{"compound": "Ir", "space_group": "No. 225", "system": "(111) cleavage through a layer of substitutional Pd on Ir sites, 1 Pd per 4 primitive in-plane unit cells (planar density 3.91 × 10¹⁴ cm⁻²), electrically neutral cell, fracture plane between layers initially 2.22 Å apart", "method": "RPBE on rescaled r²SCAN geometries", "remark": "the same calculation in r2SCAN missed its lab check", "change in relaxed cleavage energy per palladium atom (energy of segregation from the crystal to the cleaved surface, negative means embrittlement) [eV]": -0.54, "relative change in relaxed W_sep vs. the pure crystal [%]": -8.0}